| crystal | symmetry | system | method | remark | Cd 3d initial-state CLS (binding-energy scale, perfect-crystal reference) of one atom at a distance of 2.5 Å from the defect centre [eV] | initial-state ΔE_B(Cd 3d), defective minus perfect crystal, for a single atom 3.3 Å from the defect centre (lower signed value of 2 site types there) [eV] | initial-state Cd 3d core-level binding energy shift relative to the pristine crystal for an atom 3.3 Å from the defect center (higher value of 2 inequivalent site types at that distance) [eV] | Te 3d initial-state CLS (binding-energy scale, perfect-crystal reference) of one atom at a distance of 3.5 Å from the defect centre [eV] | Cd 3d initial-state CLS (binding-energy scale, perfect-crystal reference) of one atom at a distance of 3.5 Å from the defect centre [eV] | Cd 3d initial-state CLS (binding-energy scale, perfect-crystal reference) of one atom at a distance of 3.6 Å from the defect centre [eV] |
|---|---|---|---|---|---|---|---|---|---|---|
| zinc-blende CdTe | F-43m | As on Te's site next to As on Te's site, charge +2 | DFT-r2SCAN | such values missed their lab check, which had only other elements | 0.67 | 0.27 | 0.39 | 0.81 | 0.46 | 0.68 |